According to r²SCAN on r²SCAN+rVV10 geometries, a surface Ga atom (bonded to 3 N, and to C of the adsorbate; 0.2 Å above the adsorbate-free surface's top heavy atom) beside reacted SiMe3Cl (split into C2H6ClSi (on Ga and N) and CH3 (on Ga)) on bare GaN(10-10) (coverage 1.01 per nm²) (remark: other products may be lower) has a Ga Bader charge (ground state) of 1.50 e and a Bader atomic charge q(Ga) in the core-hole final state, hole charge counted of 1.79 e. According to r2SCAN meta-GGA, an oxygen vacancy defect (Vac_O) in monoclinic indium gallium zinc oxide (InGaZnO₄) (space group P2/m, monoclinic) (Ga and Zn ordered in rows, charge 0, on the O site with 2 Ga at 1.88 to 2.15 Å and 2 Zn at 1.97 Å, atom: Ga with 4 O at 1.95 to 2.19 Å, 1.6 Å from the defect) (remark: the vacancy's electrons may be shared out unevenly) has a net Bader charge on Ga in the ground state of 1.30 e and a Bader charge difference Δq of Ga (defective minus pristine crystal) of -0.63 e.